1. AlN:Si (P6₃mc) with [Si] = 6.7×10²⁰ cm⁻³ (1.39% of Al sites), q = 0 dopants in a periodic supercell, undoped-host r2SCAN lattice parameters, site symmetry C_s, scalar-relativistic: TASK on r²SCAN geometries (remark: not checked against measurements; another form is close in energy, and other methods may prefer it) ΔE on doping (lowest sublevel of the split CB edge, majority spin) -1.363 eV, spectral weight of the lowest sublevel of the split conduction band edge (majority spin) 8 %, majority-spin energy shift due to doping of the second-lowest-lying level of the split conduction band bottom 0.022 eV, spectral weight of the second-lowest CBM-derived level (majority spin) 90 %
2. P63mc AlN containing 3.0×10²¹ cm⁻³ of S_N substitutional defects (6.25% of N sites), periodically repeated neutral dopants, lattice constants fixed at the undoped r2SCAN values, no SOC: TASK on r²SCAN geometries (remark: not checked against measurements; the conduction band edge is ill-defined) change in energy on doping of the lowest minority-spin level arising from the splitting of the conduction band edge -0.600 eV, spectral weight of the lowest component of the split conduction band minimum in the minority-spin channel 46 %, shift of the second-lowest minority-spin CBM-derived level upon doping 0.589 eV, CBM spectral weight in the second lowest of its split levels (minority spin) 42 %
3. P63mc GaN containing 2.7×10²¹ cm⁻³ of F_N substitutional defects (6.25% of N sites), q = 0 dopants in a periodic supercell, undoped-host r2SCAN lattice parameters, site symmetry C_s, scalar-relativistic: HSE06 on r²SCAN geometries (remark: not checked against measurements; another form is close in energy, and other methods may prefer it; the conduction band edge is ill-defined) doping-induced energy shift of the bottom level of the split CB edge manifold -2.608 eV, spectral weight of the lowest sublevel of the split CBM 22 %, ΔE of the second-lowest split CBM level (doped minus undoped) 0.533 eV, spectral weight of the second-lowest sublevel of the split CBM 68 %
4. hexagonal 2H-MoSe₂ (P63/mmc) with Mo sites 4.17% occupied by Sn (6.7×10²⁰ dopants/cm³), bulk layered host at its undoped r2SCAN+rVV10 lattice constants, regularly spaced neutral dopants, without spin-orbit effects: TASK on r²SCAN+rVV10 geometries (remark: not checked against measurements) ΔE on doping (lowest sublevel of the split CB edge, majority spin) -0.384 eV, spectral weight of the lowest sublevel of the split conduction band edge (majority spin) 9 %, majority-spin energy shift due to doping of the second-lowest-lying level of the split conduction band bottom -0.183 eV, spectral weight of the second-lowest CBM-derived level (majority spin) 12 %, shift upon doping of the third-lowest split CB-edge level, spin-majority -0.105 eV, spectral weight of the third-lowest level into which the conduction band edge splits, majority spin 37 %
5. hexagonal 2H-MoTe₂ (P63/mmc) with Mo sites 4.17% occupied by Ti (5.4×10²⁰ dopants/cm³), no SOC, bulk layered, periodic neutral dopants at the undoped r2SCAN+rVV10 lattice constants, mm2 site: LAK on r²SCAN+rVV10 geometries (remark: not checked against measurements; another form is close in energy, and other methods may prefer it) ΔE on doping (lowest sublevel of the split CB edge, majority spin) -0.227 eV, spectral weight of the lowest sublevel of the split conduction band edge (majority spin) 14 %, majority-spin energy shift due to doping of the second-lowest-lying level of the split conduction band bottom 0.003 eV, spectral weight of the second-lowest CBM-derived level (majority spin) 38 %, shift upon doping of the third-lowest split CB-edge level, spin-majority 0.055 eV, spectral weight of the third-lowest level into which the conduction band edge splits, majority spin 39 %
6. 2H-MoS₂ (P63/mmc) with 12.5% of the Mo atoms replaced by Zr (2.3×10²¹ cm⁻³), bulk layered host at its undoped r2SCAN+rVV10 lattice constants, regularly spaced neutral dopants, without spin-orbit effects: r²SCAN on r²SCAN+rVV10 geometries (remark: not checked against measurements) doping-induced energy shift of the bottom level of the split CB edge manifold 0.091 eV, spectral weight of the lowest sublevel of the split CBM 67 %, ΔE of the second-lowest split CBM level (doped minus undoped) 0.201 eV, spectral weight of the second-lowest sublevel of the split CBM 18 %
7. bromine-doped ZnTe (F-43m) with a dopant concentration of 2.8×10²⁰ atoms/cm³ (1.56% of the tellurium replaced), periodic impurity array (q = 0), undoped r2SCAN+rVV10 latt. params., w/o SOC: LAK on r²SCAN geometries (remark: not checked against measurements) doping-induced energy shift of the bottom level of the split CB edge manifold -0.175 eV, spectral weight of the lowest sublevel of the split CBM 62 %, ΔE of the second-lowest split CBM level (doped minus undoped) 0.114 eV, spectral weight of the second-lowest sublevel of the split CBM 34 %
8. hexagonal 2H-WSe₂ (P63/mmc) with W sites 4.17% occupied by Ti (6.7×10²⁰ dopants/cm³), bulk layered host at its undoped r2SCAN+rVV10 lattice constants, regularly spaced neutral dopants, without spin-orbit effects: r²SCAN on r²SCAN+rVV10 geometries (remark: not checked against measurements) change in energy on doping of the lowest minority-spin level arising from the splitting of the conduction band edge 0.012 eV, spectral weight of the lowest component of the split conduction band minimum in the minority-spin channel 43 %, shift of the second-lowest minority-spin CBM-derived level upon doping 0.069 eV, CBM spectral weight in the second lowest of its split levels (minority spin) 27 %, shift on doping of the third-lowest level of the split conduction band edge (minority spin) 0.126 eV, percentage spectral weight of the third-lowest split CBM level, minority-spin channel 27 %